Task: estimate the r2SCAN+rVV10 result for Ag$_2$S$_3$Si (#9).
Answer: elastic shear modulus 19 GPa and Young modulus 50 GPa